{"formula": "CsRbNbVN4", "sg": "F-43m", "xc": "HSE06 hybrid DFT", "remark": "doubtful: the cell and its end members may not have kept one structure", "energy of mixing from CsRbV2N4 and CsRbNb2N4 in the F-43m structure [meV/atom]": 4.323}